DFT results

formula  space group  method  remark  total magnetic moment per atom [μ_B/atom]
Ti₈In₄CN₃  P3̄m1, #164  r2SCAN  -  0.00
CaGe₃  I4/mmm, #139  r2SCAN  -  0.00
B2 TiRu  -  r2SCAN  -  0.00
Tm2Cu2Pb  P4/mbm  r2SCAN  4f moments left out  0.00
monoclinic niobium(IV) telluride  -  rev-vdW-DF2  -  0.00
TiTaN  P3m1, #156  r2SCAN  -  0.00
Y5InSe4  I4/m  r2SCAN+rVV10  -  0.00
Sr3Zn2Bi4  C2/m  r2SCAN+rVV10  -  0.00
NbAu  P4/nmm, #129  r2SCAN  the magnetic order is undecided  0.00
ErAgAs2  P4/nmm  r2SCAN+rVV10  4f moments left out  0.00
CuSnF₆  P1̄, #2  r2SCAN+rVV10  the magnetic order is undecided  0.00
Zn₂SnS₄  I4̄2m, #121  r2SCAN+rVV10  -  0.00
hexagonal delafossite copper scandium oxide  -  r2SCAN  -  0.00
CuAuSn  F4̄3m, #216  r2SCAN  -  0.00
FeCo₂  P4/mmm, #123  r2SCAN  -  2.21
Ga₈As₇N  F4̄3m, #216  r2SCAN  -  0.00
arsenic(II) sulfide  Pbcn, #60  r2SCAN+D4  -  0.00
Cu4MnTe4  I-42m  r2SCAN  -  0.41
monoclinic cobalt monogermanide  C2/m, #12  r2SCAN  -  0.00
BaNi2(AsO4)2  R-3  r2SCAN+U+rVV10  -  0.00
TiMn₃  Cm, #8  r2SCAN  -  0.00
K2NiF4-type Rb2ZnF4  I4/mmm  r2SCAN+rVV10  -  0.00
CdGa₄As₄Se  R3m, #160  r2SCAN  -  0.00
CaPt₂Zn₂  I4/mmm, #139  r2SCAN+rVV10  -  0.00
Sc₆Os₇Al₁₆  Fm3̄m, #225  r2SCAN+rVV10  -  0.00
ScGa  Cmcm, #63  r2SCAN+rVV10  the magnetic order is undecided  0.10
Zn₄Sn₄O₁₁  P1, #1  r2SCAN  -  0.00
Y₃U₂O₁₀  C2/m, #12  r2SCAN+rVV10  the magnetic order is undecided  0.07
ScCuGa₅  P4/mmm, #123  r2SCAN  -  0.00
Lu₃TaO₇  C222₁, #20  PBE0  -  0.00
CdAlSbTe  Pmn2₁, #31  HSE06  -  0.00
Ta₂Se  P3̄m1, #164  vdW-DF-cx  -  0.00